Calculated properties

[DFT-PBE] trigonal Y3GaN4 (P3m1, trigonal), at p = 4 GPa (remark: doubtful): direction-averaged optical dielectric constant = 7.217, n_avg (long-wavelength limit, mean over directions) = 2.687